Calculated properties

HCl-adsorbed α-quartz SiO2(0001) (7.0 molecules/nm², initially bare with Si–O–Si termination), 1.44 nm² surface cell
functional: HSE06//r2SCAN+rVV10
remark: a rebuilt layer, which a real surface needn't reach
vacuum level offset between the modified and unmodified surfaces (modified minus unmodified), referenced to the bulk-like region of the slab: -0.58 eV

non-crystalline In-Zn oxide of metal composition In:Zn = 1:3, O atom (bonded to 4 Zn; 3.92 Å from the defect) at interstitial H (charge +1; as a hydroxyl; nearest metals Zn at 2.3 Å, Zn at 2.3 Å, Zn at 2.5 Å, Zn at 2.5 Å and In at 2.6 Å)
functional: r2SCAN
remark: not checked against measurements; a learned potential made the glass; without the cell's charged background, about 0.2 eV higher per unit of positive charge; with the core hole its sign may differ
initial-state O 1s core-level binding energy shift relative to the O average in the defect-free film: 0.10 eV
O 1s BE shift (initial state only, same atom, defective minus pristine): 0.11 eV

gas-phase reaction GaH3(NH2Me) → GaH3 + MeNH2
functional: CCSD(T)//PBE0-D3(BJ)
bond dissociation enthalpy, ΔH_298: 100.3 kJ/mol

β-silicon nitride, Ge_N defect, charge +2, spin 1/2, on the N site with 3 Si at a mean 1.73 Å, about C1 symmetry, nucleus: N with 3 Si at 1.71 to 1.74 Å, 2.95 Å from the atom with the most spin
functional: r2SCAN on HSE06 geometries
remark: this charge is never the stable one
¹⁴N quadrupole coupling constant e²qQ/h: -1.65 MHz
local spin population from Voronoi analysis: 0.081 electrons

zinc blende SiGe, Cd_Si defect, ordered alloy, ground-state structure in each charge state
functional: DD-r2SCAN
remark: the spin is unsure; not checked against measurements
lowest principal value of the force dipole tensor at defect charge q = 0 (positive when it dilates the crystal): 3.6 eV
middle principal value of the elastic dipole tensor Pij at q = 0 (positive = expands the crystal): 3.6 eV
elastic dipole tensor, max. principal value (q = 0, > 0 for expansion): 11.4 eV

diamond (carbon), O_C defect, charge -2, atom: O with 2 C at 1.37 Å, part of the defect
functional: r2SCAN ΔSCF
remark: such values missed their lab check
O 1s core-level binding energy shift relative to interstitial O in charge state 0: -2.09 eV
initial-state contribution to the O 1s core-level shift relative to interstitial O in charge state 0: -1.40 eV
final-state component of the O 1s CLS (vs. O_i with q = 0): -0.69 eV

shorted BaTiO3-based FeCAP (P4mm phase, (001) orientation) with V(001) electrodes, 17 cation planes thick, ending in TiO2, bcc V strained to fit the film, abrupt single-domain model, at the interface that the polarization points toward
functional: r2SCAN+rVV10
remark: not checked against measurements; the electrode is strained by up to 5.9%
Ba(film)–V(electrode) contacts per unit interface area: 25.4 per nm²
length of the shortest contact between barium in the film and vanadium in the electrode: 4.41 Å
mean interfacial bond length between film Ba and electrode V: 4.41 Å

diamond cubic Si (space group Fd-3m), Zn on Si's site next to interstitial Fe, charge -1, spin 3/2, about C3v symmetry, nucleus: Si with 4 Si at 2.34 to 2.37 Å, 4.44 Å from the atom with the most spin, mean of 6 alike
functional: PBEsol on HSE06 geometries
local spin population from Voronoi analysis: 0.013 electrons

dissociative electron capture by gaseous IrH(CO)2 to give Ir(CO)2 + H⁻
functional: ωB97M-V//ωB97X-D3(BJ)
remark: not checked against measurements; includes a large, rough spin-orbit shift
0 K thermochemical limit for the reaction: 1.90 eV

amorphous InGaZnO4 of low density (5.53 g/cm³), O atom (neighbours Zn at 1.93 Å (which has 3 O), Zn at 1.98 Å (4 O), Zn at 2.07 Å (5 O), In at 2.41 Å (6 O); 4.96 Å from the defect) at an O vacancy holding one H (charge 0; as H on metal; the missing O was bonded to 3 In and 1 Ga; nearest metals Ga at 1.9 Å, In at 2.6 Å, In at 2.6 Å, In at 3.2 Å and Ga at 3.2 Å)
functional: r2SCAN
remark: a learned potential made the glass; this form is never the stable one in HSE06
s-orbital spin population in the atom's PAW sphere: 0.003 electrons
p-orbital spin population in the atom's PAW sphere: 0.075 electrons

Cl_O defect in a-In-Ga-Zn-O with a cation ratio of In:Ga:Zn = 2:3:1, Fermi level at Ec, μ referenced to ½E[Cl2] and ½E[O2]
functional: DD-PBE0
remark: a learned potential made the glass; not checked against measurements; some of its traps are shallow in r2SCAN, and may ionise in a larger cell
standard deviation of the formation energy over sites, charge state -1: 0.60 eV

C49 hafnium disilicide (space group #63)
functional: r2SCAN
remark: not checked against measurements
open Fermi surface sheets as a percentage of total Fermi surface area: 80 %
relative Fermi surface area of closed electron-like pockets: 20 %